Computed values

Crystal	Space group	Case	Method	Remark	Result
tetragonal AgCuIn4	No. 97	(100) face, 6.9 Å slab	PBE+D3(BJ)	-	density of states within about 0.2 eV of the Fermi energy 0.436 states/eV per atom
orthorhombic nickel monogermanide	-	(100) face, 8.0 Å slab	WC	-	density of states within about 0.2 eV of the Fermi energy 0.576 states/eV per atom
aluminium (Al)	-	-	WC	-	density of states within about 0.2 eV of the Fermi energy 0.407 states/eV per atom; Fermi-surface average of vF 14.46 10⁵ m/s
orthorhombic TaRe	No. 65	(100) face, 11.0 Å slab	r2SCAN+SOC	-	density of states within about 0.2 eV of the Fermi energy 0.744 states/eV per atom
orthorhombic Hf2ZrTi2N5	No. 44	-	PBEsol	-	density of states within about 0.2 eV of the Fermi energy 0.356 states/eV per atom
trigonal NiCuSb2	No. 164	(10-10) face, 14.0 Å slab	r²SCAN	-	density of states within about 0.2 eV of the Fermi energy 0.411 states/eV per atom
orthorhombic TiMoCo	No. 46	(010) face, 8.8 Å slab	LDA	-	density of states within about 0.2 eV of the Fermi energy 1.214 states/eV per atom
fluorite-type iron disilicide	-	-	RPBE	-	density of states within about 0.2 eV of the Fermi energy 0.812 states/eV per atom; Fermi-surface average of vF 4.257 10⁵ m/s; spin polarization near the Fermi level -7.20 %; largest on-site spin moment 0.305 μB
C40 NbSi2	P6222	(0001) surface, 10.9 Å film	r²SCAN	-	density of states within about 0.2 eV of the Fermi energy 0.720 states/eV per atom
half-Heusler NiMnSb	No. 216	(110) face, 4.2 Å slab	PBE	-	density of states within about 0.2 eV of the Fermi energy 0.663 states/eV per atom; spin polarization near the Fermi level 63.76 %; largest on-site spin moment 3.799 μB
HfZrSi2	Pmc21	-	BLYP	-	density of states within about 0.2 eV of the Fermi energy 0.253 states/eV per atom
3R-niobium(IV) selenide	No. 160	two-dimensional crystal, 2-layer	rev-vdW-DF2	doubtful: the k-mesh, or the interpolation on it, may be too coarse	density of states within about 0.2 eV of the Fermi energy 0.913 states/eV per atom
IrCuAl2	Cmme	(110) surface, 6.5 Å film	r²SCAN	-	density of states within about 0.2 eV of the Fermi energy 0.457 states/eV per atom
PtCu2	I4/mmm	(100) surface, 6.9 Å film	rev-vdW-DF2	-	density of states within about 0.2 eV of the Fermi energy 0.507 states/eV per atom
rhombohedral Ni2H	No. 166	(11-20) face, 3.8 Å slab	PBE	-	density of states within about 0.2 eV of the Fermi energy 1.063 states/eV per atom; spin polarization near the Fermi level -67.14 %; largest on-site spin moment 0.627 μB
trigonal SrMn2P2	No. 164	(11-20) face, 3.8 Å slab	r²SCAN	-	density of states within about 0.2 eV of the Fermi energy 0.575 states/eV per atom; spin polarization near the Fermi level -23.38 %; largest on-site spin moment 3.246 μB